{"compound": "near-interface Ga dangling bond with three As back-bonds at HfO2/GaAs(110)", "system": "1.0 Å into the GaAs from interface 2, the lower (110) face of GaAs against HfO2, total charge 0, reaction: Ga• + NH3 → Ga-NH2 + H", "method": "RPBE", "remark": "one path at one site in one model; the released atom ends up bonded, not free; not checked against measurements", "TS energy referenced to the separated reactants, neutral dangling bond and gas-phase NH3 [eV]": 1.96, "final-state energy relative to the isolated neutral dangling bond and gas-phase NH3 [eV]": 1.20}
{"compound": "unsaturated bond on a Si atom bonded to three O atoms, close to the interface of SiO2 on Si(110)", "system": "4.3 Å into the amorphous SiO2 from interface 2, total charge 0, reaction: Si• + NH3 → Si-NH2 + H", "method": "RPBE", "remark": "one path at one site in one model; the bonds that change differ from those named; not checked against measurements", "TS energy referenced to the separated reactants, neutral dangling bond and gas-phase NH3 [eV]": 0.95, "final-state energy relative to the isolated neutral dangling bond and gas-phase NH3 [eV]": 0.80}
{"compound": "unsaturated bond on a Si atom bonded to three C atoms, close to the interface of Al2O3 on 4H-SiC(0001)", "system": "0.8 Å into the 4H-SiC from interface 1, the Si face, (0001), of 4H-SiC against Al2O3, total charge 0, reaction: Si• + NH3 → Si-NH2 + H", "method": "RPBE", "remark": "one path at one site in one model; an end point may not be fully relaxed; more than one step, with one saddle converged; not checked against measurements", "TS energy referenced to the separated reactants, neutral dangling bond and gas-phase NH3 [eV]": 1.61}
{"compound": "dangling bond on a Ge atom back-bonded to two Ge and one Si, near the interface between SiO2 and unstrained Si0.25Ge0.75(001)", "system": "0.5 Å into the Si0.25Ge0.75 from interface 2, total charge 0, reaction: Ge• + NH3 → Ge-NH2 + H", "method": "DFT (r2SCAN)", "remark": "one path at one site in one model; the bonds that change differ from those named; the released atom ends up bonded, not free; not checked against measurements", "TS energy referenced to the separated reactants, neutral dangling bond and gas-phase NH3 [eV]": 0.85, "final-state energy relative to the isolated neutral dangling bond and gas-phase NH3 [eV]": 0.44}